Simulation summary

When a full inhibitor layer of pyrrole (bound by pyrrole + OH* → C4H4N* + H2O) on amorphous Al2O3 with 7.2 OH/nm² (1.11 nm² cell, 2.7 molecules per nm²) is calculated with HSE06-D3(BJ)//r2SCAN+rVV10 (remark: r2SCAN+rVV10 missed its lab check on layers' densities and losses; one patch of a glass that a learned potential made; sensitive to the site; the slab has a lower form; this layer may not form), the total reaction energy of the layer divided by its number of molecules is 0.04 eV and the reaction energy for re-adsorption of the most weakly bound molecule is 0.07 eV.
When a full inhibitor layer of butanoic acid (bound by nPrCOOH + NH2* → C4H7O2* + NH3) on amorphous Si3N4 with 4.3 NH2 and 4.3 NH per nm² (1.16 nm² cell, 4.3 molecules per nm²) is calculated with ωB97M-V//r2SCAN+rVV10 (remark: r2SCAN+rVV10 missed its lab check on layers' densities and losses; one patch of a glass that a learned potential made; the slab has a lower form), the total reaction energy of the layer divided by its number of molecules is -0.74 eV and the reaction energy for re-adsorption of the most weakly bound molecule is -0.68 eV.
We ran r2SCAN+rVV10 on a full inhibitor layer of phenol (bound by phenol → C6H5O* + ½ H2) on clean (111) surface of copper (1.48 nm² cell, 4.7 molecules per nm²) (remark: this method missed its lab check on layers' densities and losses; the full layer is bonded otherwise than a lone molecule) and found that its total reaction energy of the layer divided by its number of molecules is -0.72 eV and its reaction energy for re-adsorption of the most weakly bound molecule is -0.83 eV.
When a full inhibitor layer of hexafluoroacetylacetone (enol) (bound by Hhfac → C5HO2F6* + ½ H2) on clean (0001) surface of ruthenium (1.57 nm² cell, 2.5 molecules per nm²) is calculated with rev-vdW-DF2//r2SCAN+rVV10 (remark: r2SCAN+rVV10 missed its lab check on layers' densities and losses), the total reaction energy of the layer divided by its number of molecules is -1.65 eV and the reaction energy for re-adsorption of the most weakly bound molecule is -1.24 eV.
We ran RPBE//r2SCAN+rVV10 on a full inhibitor layer of benzaldehyde (bound by benzaldehyde → C7H5O* + ½ H2) on clean (110) surface of tungsten (1.48 nm² cell, 2.0 molecules per nm²) (remark: r2SCAN+rVV10 missed its lab check on layers' densities and losses) and found that its total reaction energy of the layer divided by its number of molecules is -1.33 eV and its reaction energy for re-adsorption of the most weakly bound molecule is -1.09 eV.
We ran HSE06-D3(BJ)//r2SCAN+rVV10 on a full inhibitor layer of pinacolborane (bound by HBpin + H* → BC6H12O2* + H2) on amorphous HfO2 with 6.7 OH/nm² (1.19 nm² cell, 3.3 molecules per nm²) (remark: r2SCAN+rVV10 missed its lab check on layers' densities and losses; one patch of a glass that a learned potential made; sensitive to the site; the full layer is bonded otherwise than a lone molecule) and found that its total reaction energy of the layer divided by its number of molecules is -1.50 eV and its reaction energy for re-adsorption of the most weakly bound molecule is -1.00 eV.
We ran r2SCAN+rVV10 on a full inhibitor layer of butyl(dimethylamino)dimethylsilane (bound by SiMe2(nBu)(NMe2) + H* → SiC6H15* + C2H7N) on amorphous SiO2 with 4.1 OH per nm² (1.45 nm² cell, 2.1 molecules per nm²) (remark: this method missed its lab check on layers' densities and losses; one patch of a glass that a learned potential made; the slab has a lower form) and found that its total reaction energy of the layer divided by its number of molecules is -1.22 eV and its reaction energy for re-adsorption of the most weakly bound molecule is -1.32 eV.
When a full inhibitor layer of bis(dimethylamino)dimethylsilane (bound by SiMe2(NMe2)2 + H* → SiC4H12N* + C2H7N) on amorphous TiO2 with 4.1 OH/nm² (1.46 nm² cell, 2.0 molecules per nm²) is calculated with optB88-vdW//r2SCAN+rVV10 (remark: r2SCAN+rVV10 missed its lab check on layers' densities and losses; one patch of a glass that a learned potential made), the total reaction energy of the layer divided by its number of molecules is -1.41 eV and the reaction energy for re-adsorption of the most weakly bound molecule is -1.25 eV.